r2SCAN+SOC predicts that Ti6FeRu [I4/mmm] has a magnetic anisotropy energy density of 0.013 MJ/m³ and an anisotropy energy E$_{ani}$ of 0.010 meV per magnetic atom.
r2SCAN+SOC predicts that CrNiAs [Pnma] has a magnetic anisotropy energy density of 0.14 MJ/m³, an anisotropy energy E$_{ani}$ of 0.036 meV per magnetic atom, a magnetocrystalline anisotropy field μ₀H_A of 0.40 T, a magnetic hardness parameter κ of 0.48 and a theoretical maximum energy product of 155 kJ/m³.
r2SCAN+SOC predicts that hexagonal MnCu$_{4}$In [P6$_{3}$mc] has a Mn orbital magnetic moment (spin quantization axis along c) of 0.009 μB and a Mn orbital moment for magnetization along the a axis of 0.009 μB.
r2SCAN+SOC predicts that Ca3Ni8Ag [R3m] has a magnetic anisotropy energy density of 0.088 MJ/m³ and an anisotropy energy E$_{ani}$ of 0.012 meV per magnetic atom.
r2SCAN meta-GGA gives BaPtGeSi2 [I4mm] a V$_{zz}$(Pt) of 2.87 ×10²¹ V/m² and a Pt-site field-gradient asymmetry parameter of 0.00.
r2SCAN+rVV10 predicts that C12H10HgSe2 [P21/c] has a V$_{zz}$(Hg) of -57.8 ×10²¹ V/m², a Hg-site field-gradient asymmetry parameter of 0.34, a magnitude of the Hg quadrupole coupling constant of 541 MHz and a highest Hg NQR frequency of 276 MHz.
r2SCAN with HSE06 band edges gives tungsten replacing tantalum in hexagonal Sr$_{3}$Ta$_{6}$Si$_{4}$O$_{26}$ [P$\bar{6}$2m] (under the most favorable growth conditions for the defect) (remark: further charges may be stable) an E$_{f}$(q = +1, E$_{F}$ = E$_{VBM}$) of -3.30 eV and an E$_{f}$(q = -1, E$_{F}$ = E$_{VBM}$) of 4.95 eV.
r2SCAN+rVV10 gives the 197Au Mössbauer spectrum of rhombohedral AuBi$_{2}$As [R$\bar{3}$m] a ΔE$_{Q}$(Au) of -0.55 mm/s, a V$_{zz}$(Au) of -5.15 ×10²¹ V/m² and an Au-site field-gradient asymmetry parameter of 0.00.
r2SCAN meta-GGA predicts that AuAs2Te [P2/m] has a V$_{zz}$(Au) of 6.41 ×10²¹ V/m², an Au-site field-gradient asymmetry parameter of 0.50, a magnitude of the Au quadrupole coupling constant of 84.7 MHz and a highest Au NQR frequency of 44.1 MHz.
r2SCAN meta-GGA gives the 197Au Mössbauer spectrum of tetragonal Pt$_{9}$AuSn$_{2}$ [P4/mmm] a ΔE$_{Q}$(Au) of 0.07 mm/s.
r2SCAN meta-GGA predicts that trigonal BaGaGeH [P3m1] (T = 600 K) has a heat-capacity-weighted phonon–phonon linewidth in per cent of frequency of 3.5.
r2SCAN meta-GGA gives HfAgAu4 [C2/m] a Hf-site field-gradient asymmetry parameter of 0.84.
r2SCAN meta-GGA gives monoclinic BiRuO$_{4}$ [P2$_{1}$/c] a slowest magnon speed of 20 km/s.
r2SCAN meta-GGA predicts that Pd2AgAu3In3 [P-62m] has a V$_{zz}$(Au) of 3.40 ×10²¹ V/m², an Au-site field-gradient asymmetry parameter of 0.35, a magnitude of the Au quadrupole coupling constant of 45.0 MHz and a highest Au NQR frequency of 23.0 MHz.
r2SCAN+SOC gives monoclinic CoNi$_{2}$Pt$_{8}$ [C2/m] a μ$_{orb}$ of Co (spins ∥ b) of 0.045 μB, a μ$_{orb}$ of Ni (spins ∥ b) of 0.009 μB, a Co orbital magnetic moment (spin quantization axis along [0.22 0 1]) of 0.052 μB and a Ni orbital magnetic moment (spin quantization axis along [0.22 0 1]) of 0.026 μB.
r2SCAN meta-GGA gives NiPd8Ga2 [C2/m] a V$_{zz}$(Ni) of -6.84 ×10²¹ V/m², a Ni-site field-gradient asymmetry parameter of 0.05, a magnitude of the Ni quadrupole coupling constant of 26.8 MHz, a highest Ni NQR frequency of 13.4 MHz, a V$_{zz}$(Ga) of -3.75 ×10²¹ V/m² and a Ga-site field-gradient asymmetry parameter of 0.76.